{"formula": "Sc4AsS3", "sg": "I4/mmm", "case": "neutral sulfur vacancy (site 1 of 2), 32-atom simulation cell, with respect to the elemental phases", "xc": "r2SCAN meta-GGA", "E_f [eV]": 4.50}
{"formula": "Pd5HgSe (palladium mercury selenide)", "sg": "P4/mmm", "case": "neutral native palladium interstitial, 28-atom simulation cell, with respect to the elemental phases", "xc": "SevenNet-0 (machine-learned potential)", "E_f [eV]": 0.70}
{"formula": "Cd5Zn3S7Te", "sg": "Cm", "case": "neutral S vacancy (site 5 of 5), 32-atom cell, from the pure elements", "xc": "HSE06 hybrid DFT", "remark": "doubtful: it includes the strain energy of another functional's geometry", "E_f [eV]": 2.69}
{"formula": "Zr2S3 (zirconium sulfide)", "sg": "P-31c", "case": "neutral native sulfur interstitial, in the sulfur-rich limit, using a cell of 40 atoms", "xc": "optPBE-vdW", "remark": "doubtful: it includes the strain energy of another functional's geometry", "E_f [eV]": 1.54}
{"formula": "intermetallic TiCu6Al6", "sg": "C2/m", "case": "neutral antisite aluminum on the copper sublattice (site 2 of 2), 26-atom simulation cell, with respect to the elemental phases", "xc": "PET-OMat-S (machine-learned potential)", "E_f [eV]": 0.43}
{"formula": "BaAlBO3F2", "sg": "P63/m", "case": "neutral oxygen vacancy, 48-atom simulation cell, with respect to the elemental phases", "xc": "DFT-LDA", "remark": "doubtful: it includes the strain energy of another functional's geometry", "E_f [eV]": 6.97}
{"formula": "Ba4Mg3Zn", "sg": "P4/mmm", "case": "neutral Zn-on-Mg antisite (next to 8 Ba and 6 Mg), 32-atom cell, from the pure elements", "xc": "BEEF-vdW", "remark": "doubtful: it includes the strain energy of another functional's geometry", "E_f [eV]": -0.31}
{"formula": "Sr5InAl8", "sg": "R-3m", "case": "neutral Al vacancy (3-fold site), 28-atom cell, from the pure elements", "xc": "GGA-PBEsol", "E_f [eV]": 1.23}